| formula | space group | method | formation energy per atom [eV/atom] |
|---|---|---|---|
| PtAl4 | R-3m | HSE06 | -0.4 |